{"compound": "NiPtO3", "space_group": "R-3", "method": "TASK", "net magnetic moment μ [Bohr magnetons per atom]": 0.00}